Computed values

trigonal V2SnS5Te (P3m1) (+1.5% biaxial strain in the (0001) plane) was studied in PBEsol+DMFT, where its largest persistent d-electron local moment in the paramagnet equals 0.707 μB, its largest instantaneous d-shell magnetic moment equals 1.918 μB and its quasi-particle mass in units of the bare band mass equals 1.598.
Within PBEsol+DMFT, monoclinic Rh2MnSeO8 (P2/m) is found to have a largest persistent d-electron local moment in the paramagnet of 2.884 μB and a largest instantaneous d-shell magnetic moment of 3.091 μB.
Within PBEsol+DMFT, MnIr2Al3 (P4/mmm) (-3.6% biaxial strain in the (110) plane, other dimensions held) is found to have a largest persistent d-electron local moment in the paramagnet of 1.290 μB, a largest instantaneous d-shell magnetic moment of 2.168 μB and a quasi-particle mass in units of the bare band mass of 2.453.
orthorhombic PtCoRh6 (Cmmm) was studied in PBEsol+DMFT, where its largest persistent d-electron local moment in the paramagnet equals 1.300 μB, its largest instantaneous d-shell magnetic moment equals 1.847 μB and its quasi-particle mass in units of the bare band mass equals 1.770.